CdSnF4 (C2/c)
functional: PBEsol
modulus of rigidity (G): 19 GPa
modulus of elasticity: 49 GPa

MoTc2Si (Fm-3m), ion: H, by: interstitial, directions: 1
functional: a learned potential (on structures that it relaxed and DFT didn't)
MLIP migration barrier of interstitial H along the lowest-energy path: 0.17 eV